Relaxed structures from a DFT study of these cases:
- the reaction Hf(SCH3)* + F* + CH3SH(g) → Hf(SCH3)2* + HF(g) at a top Hf atom (originally bonded to 6 F; already out on the surface, 6.3 Å from its lattice site) on fluorinated monoclinic HfO2(-111), with 18.3 F per nm²
- the reaction Hf(SCH3)2* + 2 F* → Hf vacancy + HfF2(SCH3)2(g) at a top Hf atom (originally bonded to 6 F; already out on the surface, 6.3 Å from its lattice site) on fluorinated monoclinic HfO2(-111), with 18.3 F per nm²
- the reaction Hf* + 4 F* → Hf vacancy + HfF4(g) at a top Hf atom (originally bonded to 6 F; already out on the surface, 6.3 Å from its lattice site) on fluorinated monoclinic HfO2(-111), with 18.3 F per nm²
- the reaction Hf* + 4 F* + 2 CH3SH(g) → Hf vacancy + HfF2(SCH3)2(g) + 2 HF(g) at a top Hf atom (originally bonded to 6 F; already out on the surface, 6.3 Å from its lattice site) on fluorinated monoclinic HfO2(-111), with 18.3 F per nm²
- a top Hf atom (originally bonded to 6 F; already out on the surface, 6.3 Å from its lattice site) carrying 1 SCH3 (the surface has 1 F fewer) on fluorinated monoclinic HfO2(-111), with 18.3 F per nm²
- a top Hf atom (originally bonded to 6 F; already out on the surface, 6.3 Å from its lattice site) carrying 2 SCH3 (the surface has 2 F fewer) on fluorinated monoclinic HfO2(-111), with 18.3 F per nm²

They can include metastable forms and reference structures, such as a clean host or a free molecule. Learned potentials proposed many of the starting structures, and made any amorphous part.

A slab (C2F46H6Hf36O48S2), relaxed in r2SCAN+rVV10 with the first 48 atoms held:
140
Lattice="11.8704 0 0 -4.9449 11.0328 0 0 0 30" pbc="T T F"
F 9.338 1.95 6.002
F 3.736 5.632 6
F -1.868 9.308 6
F 6.496 1.331 6.55
F 0.893 5.012 6.549
F 7.156 8.689 6.55
F 2.478 2.904 6.79
F 8.741 6.584 6.793
F 3.136 10.257 6.793
F -0.059 2.375 6.91
F 6.208 6.051 6.912
F 0.603 9.726 6.913
F 7.902 3.656 7.112
F 2.297 7.333 7.113
F -3.308 11.009 7.113
F 10.588 0.273 7.436
F 4.982 3.952 7.436
F -0.624 7.63 7.437
O 4.238 0.622 7.831
Hf 9.644 2.478 7.787
O -1.368 4.301 7.831
Hf 4.039 6.155 7.787
O 4.898 7.978 7.832
Hf -1.566 9.832 7.787
Hf 6.326 0.195 8.047
Hf 0.721 3.875 8.045
Hf 6.986 7.552 8.046
Hf 3.796 2.488 8.232
Hf -1.809 6.166 8.234
Hf 4.457 9.844 8.233
F 8.348 0.873 8.5
F 2.743 4.551 8.499
F -2.862 8.229 8.502
Hf 0.484 0.349 8.714
Hf 6.749 4.027 8.713
Hf 1.143 7.705 8.713
F 1.806 2.053 8.871
O 5.873 2.157 8.941
F 8.072 5.729 8.873
O 0.267 5.835 8.941
F 2.467 9.407 8.875
O 6.533 9.512 8.942
O -0.677 2.062 9.205
O 5.588 5.74 9.205
O -0.017 9.419 9.206
O 8.494 3.226 9.455
O 2.889 6.904 9.455
O -2.716 10.583 9.456
O 3.799 2.888 10.191
O -1.788 6.597 10.167
O 4.473 10.3 10.171
O 6.601 0.191 10.498
O 1.009 3.868 10.518
O 7.262 7.554 10.482
O 0.218 0.275 10.798
O 6.479 3.933 10.818
O 0.881 7.622 10.818
Hf 5.494 1.98 11.116
Hf -0.117 5.66 11.12
Hf 6.137 9.334 11.099
Hf -0.278 2.309 11.243
O 4.863 7.773 11.223
O 4.203 0.422 11.308
O -1.39 4.082 11.268
Hf 5.982 5.994 11.292
Hf 0.395 9.671 11.308
Hf 8.534 3.495 11.524
O 4.025 5.356 11.53
Hf 2.936 7.158 11.483
Hf -2.672 10.841 11.487
O 9.666 1.695 11.622
O -1.563 9.054 11.581
Hf -2.845 7.457 11.725
Hf 8.385 0.099 11.766
Hf 2.786 3.779 11.78
O 8.026 5.542 11.991
O 2.465 9.205 12.028
O 1.759 1.83 12.056
O 7.227 1.887 12.312
O 1.645 5.598 12.324
O -3.972 9.289 12.27
O -1.203 6.495 12.634
O 4.5 2.866 12.721
O 5.113 10.166 12.661
F -0.188 2.684 13.327
O 5.984 6.295 13.332
O 0.529 10.048 13.341
O 8.648 3.675 13.601
O 3.28 7.331 13.567
O -2.359 10.955 13.703
O 2.4 3.681 13.901
O -3.269 7.337 13.869
F 0.73 7.528 13.94
O 8.062 0.024 13.962
Hf 7.652 5.395 14.115
Hf 2.195 9.091 14.147
Hf 1.442 1.732 14.186
O 0.201 0.153 14.304
Hf -3.533 9.351 14.432
Hf 7.69 2.111 14.491
F 0.028 5.171 14.482
Hf 2.008 5.727 14.501
F 6.276 8.737 14.59
F 5.666 1.37 14.743
Hf 4.46 3.383 14.746
O 6.417 3.796 14.716
Hf -1.255 6.863 14.682
Hf 5.206 10.787 14.695
F 9.766 1.717 14.765
O -1.539 8.871 14.845
O 4.023 5.312 14.927
Hf 4.911 7.099 15.044
Hf -0.618 10.665 14.967
F 3.348 1.595 15.124
F 4.014 9.102 15.23
F 9.293 5.5 15.436
F 6.744 6.327 15.72
F 2.34 7.408 15.715
F 1.181 9.823 15.737
F 1.042 2.404 15.98
F 1.795 4.924 16.317
F -0.315 6.932 16.343
F -3.741 9.527 16.306
F 7.724 1.885 16.372
F 5.455 10.695 16.567
F 3.849 3.319 16.689
F -0.929 10.767 16.817
F 4.753 7.242 16.916
Hf 1.992 3.51 17.948
F 0.147 3.801 18.212
H 1.185 6.367 18.5
H 2.763 7.191 18.489
H -4.349 10.778 18.499
H -0.115 1.357 18.738
S 2.339 1.349 18.902
C 0.647 0.662 19.081
C 2.095 6.558 19.067
S 2.986 5.011 19.506
H 1.829 7.05 19.999
H 0.49 0.442 20.135

A slab (C2F46H6Hf36O48S2), relaxed in r2SCAN+rVV10 with the first 48 atoms held:
140
Lattice="11.8704 0 0 -4.9449 11.0328 0 0 0 30" pbc="T T F"
F 9.338 1.95 6.002
F 3.736 5.632 6
F -1.868 9.308 6
F 6.496 1.331 6.55
F 0.893 5.012 6.549
F 7.156 8.689 6.55
F 2.478 2.904 6.79
F 8.741 6.584 6.793
F 3.136 10.257 6.793
F -0.059 2.375 6.91
F 6.208 6.051 6.912
F 0.603 9.726 6.913
F 7.902 3.656 7.112
F 2.297 7.333 7.113
F -3.308 11.009 7.113
F 10.588 0.273 7.436
F 4.982 3.952 7.436
F -0.624 7.63 7.437
O 4.238 0.622 7.831
Hf 9.644 2.478 7.787
O -1.368 4.301 7.831
Hf 4.039 6.155 7.787
O 4.898 7.978 7.832
Hf -1.566 9.832 7.787
Hf 6.326 0.195 8.047
Hf 0.721 3.875 8.045
Hf 6.986 7.552 8.046
Hf 3.796 2.488 8.232
Hf -1.809 6.166 8.234
Hf 4.457 9.844 8.233
F 8.348 0.873 8.5
F 2.743 4.551 8.499
F -2.862 8.229 8.502
Hf 0.484 0.349 8.714
Hf 6.749 4.027 8.713
Hf 1.143 7.705 8.713
F 1.806 2.053 8.871
O 5.873 2.157 8.941
F 8.072 5.729 8.873
O 0.267 5.835 8.941
F 2.467 9.407 8.875
O 6.533 9.512 8.942
O -0.677 2.062 9.205
O 5.588 5.74 9.205
O -0.017 9.419 9.206
O 8.494 3.226 9.455
O 2.889 6.904 9.455
O -2.716 10.583 9.456
O 3.813 2.918 10.163
O -1.812 6.573 10.185
O 4.484 10.281 10.171
O 6.623 0.201 10.501
O 0.987 3.883 10.483
O 7.284 7.533 10.566
O 0.21 0.26 10.805
O 6.487 3.939 10.806
O 0.877 7.619 10.811
Hf 5.505 1.967 11.093
Hf -0.14 5.672 11.11
Hf 6.172 9.332 11.129
O 4.201 0.425 11.202
Hf -0.275 2.308 11.247
O 4.869 7.769 11.23
O -1.398 4.078 11.298
Hf 0.365 9.68 11.3
Hf 5.989 5.986 11.357
Hf 8.528 3.479 11.47
Hf 2.949 7.171 11.465
Hf -2.679 10.862 11.524
O 9.663 1.696 11.596
O 4.027 5.363 11.59
O -1.572 9.05 11.565
Hf 8.395 0.106 11.739
Hf 2.754 3.754 11.723
Hf -2.829 7.467 11.803
O 1.705 1.873 12.028
O 2.44 9.198 12.003
O 8.042 5.468 12.099
O 7.27 1.928 12.32
O 1.64 5.604 12.308
O -3.948 9.306 12.351
O 4.431 2.824 12.609
O -1.143 6.487 12.672
O 5.107 10.164 12.653
F -0.231 2.65 13.34
O 0.463 10.085 13.321
O 6.011 6.371 13.385
O 2.689 0.098 13.598
F 8.815 3.6 13.629
O 3.243 7.339 13.611
O 2.409 3.668 13.873
O -3.229 7.346 13.895
O 3.087 11.014 13.879
F 0.769 7.527 14.028
Hf 2.132 9.166 14.08
O 6.432 3.788 14.21
Hf 7.665 5.415 14.209
O 0.171 0.109 14.314
Hf 1.409 1.716 14.26
Hf 2.1 5.687 14.374
O 5.561 1.393 14.639
Hf 7.48 1.975 14.559
Hf 4.519 3.285 14.584
F 6.18 8.741 14.599
Hf -3.524 9.385 14.594
Hf -1.2 6.976 14.725
Hf 5.171 10.728 14.692
F 0.199 5.245 14.82
O -1.49 8.948 14.766
F 9.604 1.632 14.858
O 4.031 5.227 15.017
Hf -0.68 10.824 15.013
Hf 4.859 7.075 15.115
F -2.408 5.447 15.276
F 3.875 9.087 15.294
F 3.243 1.825 15.385
F 1.044 9.682 15.697
F 6.663 6.218 15.77
F 0.753 2.468 15.889
F 2.361 6.962 15.893
F -2.713 10.803 15.932
F 7.403 0.827 16.311
F 8.051 8.518 16.266
F -0.562 7.062 16.52
F 5.111 3.146 16.596
H -1.518 3.482 16.565
F 5.526 10.627 16.558
S 7.955 3.584 16.676
F 4.816 7.346 16.976
C 9.617 3.155 17.295
H 9.695 2.082 17.457
S 4.632 0.073 17.63
H 2.867 1.741 17.896
Hf 6.351 1.948 17.902
H 9.754 3.683 18.235
H 2.364 0.101 18.372
C 3.165 0.834 18.414
F 7.737 1.308 19.006
F 5.415 2.817 19.288
H 3.422 1.06 19.445

A slab (C2F46H6Hf36O48S2), relaxed in r2SCAN+rVV10 with the first 48 atoms held:
140
Lattice="11.8704 0 0 -4.9449 11.0328 0 0 0 30" pbc="T T F"
F 9.338 1.95 6.002
F 3.736 5.632 6
F -1.868 9.308 6
F 6.496 1.331 6.55
F 0.893 5.012 6.549
F 7.156 8.689 6.55
F 2.478 2.904 6.79
F 8.741 6.584 6.793
F 3.136 10.257 6.793
F -0.059 2.375 6.91
F 6.208 6.051 6.912
F 0.603 9.726 6.913
F 7.902 3.656 7.112
F 2.297 7.333 7.113
F -3.308 11.009 7.113
F 10.588 0.273 7.436
F 4.982 3.952 7.436
F -0.624 7.63 7.437
O 4.238 0.622 7.831
Hf 9.644 2.478 7.787
O -1.368 4.301 7.831
Hf 4.039 6.155 7.787
O 4.898 7.978 7.832
Hf -1.566 9.832 7.787
Hf 6.326 0.195 8.047
Hf 0.721 3.875 8.045
Hf 6.986 7.552 8.046
Hf 3.796 2.488 8.232
Hf -1.809 6.166 8.234
Hf 4.457 9.844 8.233
F 8.348 0.873 8.5
F 2.743 4.551 8.499
F -2.862 8.229 8.502
Hf 0.484 0.349 8.714
Hf 6.749 4.027 8.713
Hf 1.143 7.705 8.713
F 1.806 2.053 8.871
O 5.873 2.157 8.941
F 8.072 5.729 8.873
O 0.267 5.835 8.941
F 2.467 9.407 8.875
O 6.533 9.512 8.942
O -0.677 2.062 9.205
O 5.588 5.74 9.205
O -0.017 9.419 9.206
O 8.494 3.226 9.455
O 2.889 6.904 9.455
O -2.716 10.583 9.456
O 3.784 2.908 10.197
O -1.783 6.571 10.167
O 4.482 10.3 10.154
O 6.586 0.218 10.466
O 1 3.852 10.525
O 7.271 7.555 10.458
O 0.211 0.263 10.801
O 6.48 3.937 10.818
O 0.871 7.607 10.822
Hf 5.46 1.994 11.107
Hf -0.074 5.653 11.116
Hf 6.16 9.321 11.081
O 4.874 7.773 11.19
O 4.197 0.426 11.27
Hf -0.29 2.299 11.252
O -1.382 4.085 11.337
Hf 5.967 5.995 11.283
Hf 0.37 9.68 11.311
Hf 8.532 3.508 11.513
O 4.03 5.353 11.532
Hf 2.931 7.145 11.522
O -1.569 9.044 11.545
Hf -2.679 10.829 11.506
O 9.628 1.705 11.589
Hf 8.345 0.103 11.677
Hf -2.851 7.478 11.689
Hf 2.758 3.794 11.821
O 8.033 5.555 11.976
O 2.401 9.238 11.963
O 1.73 1.815 12.076
O 7.211 1.901 12.312
O 1.67 5.582 12.335
O -3.969 9.259 12.3
O -1.175 6.538 12.619
O 5.092 10.202 12.601
O 4.472 2.873 12.723
F -0.263 2.452 13.346
O 5.974 6.256 13.338
O 0.455 10.026 13.376
O 3.439 7.579 13.515
O 8.567 3.683 13.636
O -2.265 10.968 13.614
O -3.224 7.314 13.819
O 3.066 11.023 13.851
O 2.279 3.56 13.963
F 0.833 7.437 13.961
Hf 7.695 5.491 14.088
Hf 2.178 9.105 14.092
Hf 1.445 1.564 14.183
F -0.096 4.941 14.269
O -4.747 11.008 14.255
Hf 7.734 2.001 14.416
F 6.355 3.75 14.526
F 6.151 8.673 14.517
Hf -1.186 6.815 14.589
Hf -3.539 9.292 14.586
Hf 5.158 10.699 14.558
F 5.646 1.366 14.679
Hf 4.31 3.327 14.752
O 9.659 1.582 14.944
O 3.893 5.254 14.855
Hf 1.776 5.485 14.905
Hf 4.795 7.044 15.035
O -1.464 8.754 14.955
Hf -0.68 10.623 15.106
F 3.222 1.674 15.329
F 3.908 9.255 15.399
F 9.325 5.565 15.45
F 6.593 6.017 15.707
F 1.116 9.593 15.74
F 2.591 7.193 15.754
F 0.454 2.071 15.92
F -2.739 10.658 15.953
F 0.161 6.479 16.074
F 7.924 8.418 16.23
F 1.843 4.415 16.453
F 5.743 10.928 16.54
F 4.856 3.26 16.582
F 4.597 0.151 16.9
S 7.897 1.901 16.949
Hf 10.448 2.029 16.927
F 4.913 7.417 16.893
F -1.206 3.891 17.111
H 5.929 1.756 18.273
H 6.636 3.393 18.346
C 6.847 2.329 18.362
H 6.158 10.131 18.935
H 4.417 10.474 18.944
S 10.688 1.469 19.244
H 7.416 2.052 19.246
C 5.373 10.717 19.405
H 5.331 10.497 20.468

A slab (C2F46H6Hf36O48S2), relaxed in r2SCAN+rVV10 with the first 48 atoms held:
140
Lattice="11.8704 0 0 -4.9449 11.0328 0 0 0 30" pbc="T T F"
F 9.338 1.95 6.002
F 3.736 5.632 6
F -1.868 9.308 6
F 6.496 1.331 6.55
F 0.893 5.012 6.549
F 7.156 8.689 6.55
F 2.478 2.904 6.79
F 8.741 6.584 6.793
F 3.136 10.257 6.793
F -0.059 2.375 6.91
F 6.208 6.051 6.912
F 0.603 9.726 6.913
F 7.902 3.656 7.112
F 2.297 7.333 7.113
F -3.308 11.009 7.113
F 10.588 0.273 7.436
F 4.982 3.952 7.436
F -0.624 7.63 7.437
O 4.238 0.622 7.831
Hf 9.644 2.478 7.787
O -1.368 4.301 7.831
Hf 4.039 6.155 7.787
O 4.898 7.978 7.832
Hf -1.566 9.832 7.787
Hf 6.326 0.195 8.047
Hf 0.721 3.875 8.045
Hf 6.986 7.552 8.046
Hf 3.796 2.488 8.232
Hf -1.809 6.166 8.234
Hf 4.457 9.844 8.233
F 8.348 0.873 8.5
F 2.743 4.551 8.499
F -2.862 8.229 8.502
Hf 0.484 0.349 8.714
Hf 6.749 4.027 8.713
Hf 1.143 7.705 8.713
F 1.806 2.053 8.871
O 5.873 2.157 8.941
F 8.072 5.729 8.873
O 0.267 5.835 8.941
F 2.467 9.407 8.875
O 6.533 9.512 8.942
O -0.677 2.062 9.205
O 5.588 5.74 9.205
O -0.017 9.419 9.206
O 8.494 3.226 9.455
O 2.889 6.904 9.455
O -2.716 10.583 9.456
O 3.785 2.909 10.195
O -1.783 6.571 10.165
O 4.482 10.302 10.162
O 6.591 0.221 10.476
O 0.999 3.849 10.517
O 7.272 7.561 10.463
O 0.209 0.262 10.802
O 6.478 3.934 10.817
O 0.874 7.611 10.82
Hf 5.462 1.991 11.108
Hf -0.072 5.652 11.111
Hf 6.155 9.326 11.096
Hf -0.29 2.299 11.249
O 4.872 7.772 11.184
O 4.194 0.426 11.264
O -1.379 4.084 11.338
Hf 5.97 5.997 11.279
Hf 0.372 9.684 11.31
Hf 8.533 3.506 11.507
O 4.036 5.351 11.538
Hf 2.931 7.143 11.518
O -1.568 9.047 11.544
Hf -2.68 10.828 11.507
O 9.629 1.703 11.589
Hf 8.356 0.104 11.697
Hf -2.849 7.482 11.685
Hf 2.755 3.795 11.814
O 8.035 5.548 11.968
O 2.405 9.24 11.965
O 1.72 1.819 12.075
O 7.216 1.909 12.32
O 1.672 5.579 12.318
O -3.97 9.267 12.31
O -1.167 6.539 12.61
O 5.094 10.194 12.634
O 4.453 2.847 12.719
F -0.291 2.422 13.348
O 5.989 6.278 13.331
O 0.462 10.044 13.372
O 3.443 7.579 13.508
O 8.596 3.682 13.634
O -2.278 10.97 13.619
O -3.213 7.309 13.796
O 8.015 0.007 13.88
F 0.845 7.444 13.948
O 2.271 3.558 13.96
Hf 7.708 5.491 14.079
Hf 2.183 9.111 14.082
Hf 1.441 1.569 14.176
F -0.084 4.947 14.253
O -4.752 11.011 14.316
Hf 7.733 2.033 14.42
F 6.329 3.761 14.419
F 6.176 8.649 14.522
Hf -1.178 6.816 14.579
Hf -3.543 9.275 14.604
Hf 5.165 10.704 14.618
F 5.669 1.376 14.708
Hf 4.303 3.319 14.738
O 3.896 5.249 14.819
Hf 1.78 5.478 14.918
O -1.447 8.753 14.925
Hf 4.802 7.032 15.002
O 9.631 1.567 15.051
Hf -0.68 10.622 15.106
F 3.218 1.663 15.331
F 9.32 5.581 15.445
F 3.905 9.231 15.396
F 6.586 5.956 15.697
F 1.132 9.6 15.736
F 2.606 7.179 15.753
F 0.468 2.124 15.9
F -2.726 10.612 15.973
F 0.183 6.493 16.061
F 8.03 8.266 16.198
F 1.906 4.417 16.468
F 4.87 3.262 16.562
F 4.589 0.125 16.902
Hf 10.453 2.265 16.93
S 7.906 2.452 16.935
F -0.943 4.098 16.855
F 4.929 7.354 16.88
S 6.013 10.714 17.091
H 6.913 4.5 17.73
H 3.683 10.501 17.844
C 7.137 3.535 18.174
C 4.66 10.186 18.208
H 4.701 9.102 18.268
H 6.226 3.056 18.516
F 10.344 2.175 18.822
H 7.865 3.628 18.977
H 4.852 10.641 19.177
